Calculated properties

compound & space group & system & theory & remark & result \\
\hline
Pd & Fm-3m & interstitial S, under 1 bar each of H2S and H2, if no compound forms & r2SCAN+rVV10 on rescaled r2SCAN geometries & not checked against measurements; run without spin, though r2SCAN would give the crystal moments & log10 of the solubility in S atoms per host atom (100 °C) -5.8; log10 of the solubility in S atoms per host atom (400 °C) -4.5; log10 of the solubility in S atoms per host atom (800 °C) -3.8 \\
fifth transition state in the aqueous cleavage of the Si-O bond of Si(OH)F2-OSiH3 (a cluster model of SiO2) by F⁻ & - & 6 further explicit waters, etchant at 1 mol/L, associative path; at this point: Si-O breaks & B3LYP-D4/C-PCM & - & Si-O distance (bond to the leaving group) 2.479 Å; magnitude of the imaginary frequency 70 cm-1 \\
dissociation of CH$_3$O* into CH$_3$* and O* on N-terminated ε-TaN(10$\bar{1}$1) & - & - & optB88-vdW//rev-vdW-DF2 & the same calculation in rev-vdW-DF2 missed its lab check & activation barrier from the adsorbed reactant 1.24 eV \\
gaseous TaO2 & - & name: tantalum dioxide & B2GP-PLYP-D3(BJ)//ωB97X-D3(BJ) & not checked against measurements & vertical ionization energy 8.56 eV; adiabatic ionization energy 8.56 eV; vertical electron affinity 2.09 eV; adiabatic electron affinity 2.15 eV; anion vertical detachment energy 2.18 eV \\
amorphous phase of In-Ga-Zn-O with 3:1:2 cation stoichiometry & - & O atom (bonded to 3 In; 3.82 Å from the defect) at an O vacancy holding one H (charge -1; as H on metal; the missing O was bonded to 2 In and 2 Zn; nearest metals In at 1.3 Å, In at 1.7 Å, In at 2.8 Å, Zn at 3.8 Å and Ga at 3.8 Å) & r²SCAN & such values missed their lab check; a learned potential made the glass; metals trap two of the electrons, and in HSE06 such forms are almost never as stable as charge +1 & quadrupole coupling C_Q of ¹⁷O 4.75 MHz; field-gradient asymmetry η 0.33 \\
w-Al$_{0.574}$Zn$_{0.213}$Ti$_{0.213}$N with a 180° domain wall on (10$\bar{1}$0) & - & zigzag inversion domain wall IDB*, one random distribution of the alloying elements, 216 sites in the model & HSE06 on r2SCAN+rVV10 geometries & not checked against measurements; the path didn't fully converge & mean barrier for the wall to move one step, held flat 326 mJ/m² \\
the second transition state in the aqueous cleavage of the Si-N bond of Si(NH2)2(OH)-NHSiH3 (a cluster model of silicon nitride) by water & - & 3 further explicit waters, in pure water, associative path; at this point: 2 H transfers & B3LYP-D4/C-PCM & - & Si-N distance (bond to the leaving group) 1.742 Å; magnitude of the imaginary frequency 930 cm-1 \\
reaction Ni(iPr-amd)2* → Ni(CH3CH(CH2)NC(CH3)NCH(CH3)CH3)(iPr-amd)* + H* on Al/Ni-terminated NiAl(110) precovered with 2.4 CH3 per nm² & - & 1.64 nm² cell, iPr-amd: N,N'-diisopropylacetamidinate & harmonic transition-state theory on rev-vdW-DF2 & this method missed its lab check on clean surfaces' barriers; may be too fast, as any rise to the separated fragments isn't counted & log10 of the forward rate constant in s⁻¹ (200 °C) 2.5; log10 of the forward rate constant in s⁻¹ (300 °C) 4.3; log10 of the forward rate constant in s⁻¹ (400 °C) 5.6 \\
gaseous CuC8H17N2, the monomer of Cu2(iPr-amd)2 & - & from the crystal with space group C2/c, 4 formula units per primitive cell & rev-vdW-DF2 & - & dipole moment 0.64 D; lowest harmonic wavenumber 37 cm-1 \\
wz-Al$_{0.67}$Sc$_{0.33}$N with a cation-site Gd concentration of 16.7% & - & fully relaxed, single Al$_{24}$Sc$_{16}$Gd$_8$N$_{48}$ SQS & GGA-PBEsol & - & static permittivity perpendicular to c (at fixed strain) 11.46; static permittivity along c (at fixed strain) 16.59 \\
CuAu-ordered GaAlAs2 & P-4m2 & Pb on Al's site, an ordered alloy & r2SCAN with HSE06 band edges & spin-orbit coupling matters here, and is left out; a charge may not be stable; this method missed its lab check & transition level above valence band (0/-1) 1.80 eV; transition level below conduction band (0/-1) 0.04 eV \\
the gas-phase dissociative ionization e⁻ + InMe3(SMe2) → InMe2(SMe2) + CH3⁺ + 2 e⁻ & - & - & PBE0-D3(BJ)//ωB97X-D3(BJ) & not checked against measurements & thermochemical threshold energy at 0 K 12.69 eV \\
initially bare α-Al$_2$O$_3$(0001) with 0.7 × 10¹⁴ O atoms/cm² each replaced by 2 F & - & lateral cell area of 1.37 nm² & r2SCAN+rVV10 & - & number of broken back bonds in the cell 0.0 \\
gas-phase ion-pair dissociation e⁻ + RuH(CO)$_4$ → Ru(CO)$_4$⁺ + H⁻ + e⁻ & - & - & PBE0-D3(BJ)//ωB97X-D3(BJ) & not checked against measurements & thermochemical threshold energy at 0 K 9.18 eV \\
one Na atom on free-standing graphene with a Stone-Wales defect & - & - & HSE06+rVV10 on r2SCAN+rVV10 geometries & the same calculation in r2SCAN+rVV10 missed its lab check & binding energy (at its deepest site, against the free atom, positive if bound) 1.22 eV; energy relative to the free atom (at the transition state for passing through) 7.86 eV; energy relative to an adatom on the pristine sheet (at its deepest site) -0.42 eV; energy relative to an adatom on the pristine sheet (at the transition state for passing through) 8.65 eV \\
coincidence interface of Cu(001) with TiN(001) & - & 13:9 coincidence cell, rotation angle 33.7°, TiN strained by 1.5% and 1.5% & r²SCAN & an idealized interface & lowest formation energy of an interfacial Cu vacancy (against bulk Cu) 0.30 eV; lowest formation energy of an interfacial Cu interstitial (against bulk Cu) 0.43 eV \\
bare Ir(111) & - & C atom (in CH3; bonded to 3 H, and to 2 Ir of the surface; one of 2 alike) of reacted SiMe3(NHSiMe3) (split into C4H13NSi2 (on Ir) and 2 × CH3 (on Ir)), coverage 0.98 per nm² & RPBE ΔSCF on r2SCAN+rVV10 geometries & its lab check passed, but had no case like this; other products may be lower & core-level C 1s binding energy (from the Fermi level, calibrated to one measured line) 284.50 eV \\
freestanding ZrO$_2$ membrane with (110) faces and 8 cation layers, derived from the monoclinic P21/c polymorph & - & without adsorbed species & r2SCAN+rVV10 & not checked against measurements & effective coordination number in cation layer 1 (counted from the surface, mean of both faces) 5.3; effective coordination number in cation layer 2 (counted from the surface, mean of both faces) 6.5; effective coordination number in cation layer 3 (counted from the surface, mean of both faces) 6.7; effective coordination number in cation layer 4 (counted from the surface, mean of both faces) 6.7 \\
H-precovered 4H-SiC(000$\bar{1}$) surface with bilayer steps, bare only where the reaction needs open sites & - & reaction SiH3Cl(g) → SiH3* + Cl* (dissociative adsorption) at two neighbouring atoms of a step's edge (bare Si and bare Si), 2.62 nm² slab cell & HSE06-D3(BJ)//r2SCAN+rVV10 & not checked against measurements; a structure isn't fully relaxed; its electronic state is in doubt & reaction energy (from the separated reactants to the product) -3.50 eV \\
fluorine incorporated in place of oxygen in an amorphous Ga-Zn-O network (Ga-to-Zn ratio of 1 to 5) & - & O site, original bond lengths 1.87 Å (Ga) and 2.02, 2.03, 2.12 Å (Zn), Fermi energy at the CBM, relative to ½F$_2$ and ½O$_2$ & HSE & a learned potential made the glass; not checked against measurements; one site in one model & formation energy (charge +1) -0.40 eV \\
Si solute at the Cu Σ5(210)[001] STGB (fcc) & - & Cu-site substitution, solute areal density 7.0 nm⁻² & r²SCAN & the solute changed the boundary's structure & shortest Si-Cu distance 2.25 Å; Bader charge of the Si solute 0.17 e; expansion normal to the boundary, relative to the clean one 0.13 Å \\
wurtzite CdS & P6$_3$mc & interstitial P atom (P$_\text{i}$) & DD-RSH-CAM & this charge state isn't settled & distance from the P atom to its nearest neighbour, S (charge +3) 2.14 Å; distance from the P atom to its nearest neighbour, S (charge +1) 2.10 Å; distance from the P atom to its nearest neighbour, S (charge 0) 2.07 Å; distance from the P atom to its nearest neighbour, S (charge -1) 2.12 Å \\
anatase (TiO$_2$) & - & F-Al pair (F$_\text{O}$–Al$_\text{Ti}$), charge 0, atom: Ti with 5 O at 1.83 to 1.98 Å and 1 F at 2.09 Å, 2.1 Å from the defect & r2SCAN ΔSCF & such values missed their lab check, which had only other elements & core-level Ti 2p binding-energy shift (relative to the perfect crystal) 0.03 eV; initial-state part of the Ti 2p shift (relative to the perfect crystal) -0.02 eV; final-state (screening) part of the Ti 2p shift (relative to the perfect crystal) 0.05 eV \\
acetic acid adsorbed on Ru(0001), with a full layer of H in fcc hollows & - & associative (non-dissociative) adsorption at 0.99 nm⁻² & rev-vdW-DF2 & not checked against measurements & adsorption energy (negative if bound) -0.30 eV \\
fluorinated monoclinic HfO$_2$($\bar{1}$11) surface at a F coverage of 18.3 nm⁻² & - & reaction Hf* + F* + CF3COOH(g) → Hf(CF3COO)* + HF(g) at a top Hf atom (originally bonded to already come out onto the surface, 6.3 Å from its site, and has 6 F), surface: rebuilt, cell area: 1.31 nm² & ωB97M-V//r2SCAN+rVV10 & not checked against measurements; the surface has many rebuilt forms, and lower ones may exist; the surface is metastable, as it has a lower form & reaction energy of the ligand's uptake -0.14 eV \\
a 2-atom Au cluster on monolayer MoS2 & - & lowest form found, unreacted with the surface & GGA-PBEsol & the same calculation in r2SCAN+rVV10 missed its lab check & binding energy per atom against isolated adatoms (positive if bound) 1.03 eV; energy to detach one atom as an isolated adatom 2.06 eV; energy per atom relative to the bulk metal 1.72 eV; binding energy per atom against free atoms (positive if bound) 2.02 eV \\
amorphous phase of In-Ga-Zn-O with 2:2:1 cation stoichiometry & - & O atom (bonded to 1 In, 1 Ga and 1 Zn; 2.84 Å from the defect) at interstitial H (charge +1; as a hydroxyl; nearest metals Ga at 2.5 Å, In at 2.7 Å, Ga at 2.8 Å, Zn at 2.8 Å and In at 2.9 Å) & HSE06 on r2SCAN geometries & such values missed their lab check; a learned potential made the glass & quadrupole coupling C_Q of ¹⁷O 6.27 MHz \\
gas-phase reaction AlEt3(PH3) → AlEt3 + PH3 & - & - & a collision-limit estimate on ωB97M-V//PBE0-D3(BJ) & not checked against measurements; at the collision or kT/h limit & log10 of an upper bound on the high-pressure rate constant in s⁻¹ (300 °C) 13.1; log10 of an upper bound on the high-pressure rate constant in s⁻¹ (400 °C) 13.1 \\
gas-phase reaction AlH2(SiMe3) → AlH + SiHMe3 & - & - & PBE0-D3(BJ) & - & magnitude of the transition state's imaginary frequency 415 cm-1; Al-H distance in the transition state (breaking bond) 1.758 Å; Al-Si distance in the transition state (breaking bond) 2.469 Å; Si-H distance in the transition state (forming bond) 1.861 Å \\
bare Mo(110) & - & MoCl5 adsorbed on a full inhibitor layer of benzotriazole (bound by benzotriazole → C6H5N3*; 2.0 per nm²), 1.54 nm² cell, gas at 10 Pa & transition-state theory on r2SCAN+rVV10 & not checked against measurements; the inhibitors move aside, over an unknown barrier; with estimated vibrations & log10 of the equilibrium fractional coverage by the intact molecule, ignoring reactions (400 °C) 0.0 \\
second intermediate in the aqueous cleavage of the Si-O bond of Si-OH at a corner of the cage Si4O6, whose other corners bear H (a cluster model of SiO2) by HF & - & 3 further explicit waters, etchant at 1 mol/L, associative path; at this point: adduct & B3LYP-D4/C-PCM & - & Si-O distance (bond to the leaving group) 1.847 Å; Si-F distance (new bond) 1.627 Å; angle between the new bond and the bond to the leaving group 84 degrees \\
B2 PdAl & - & - & r²SCAN & not checked against measurements & share of the Fermi surface area (open sheets) 88 %; share of the Fermi surface area (closed hole pockets) 12 % \\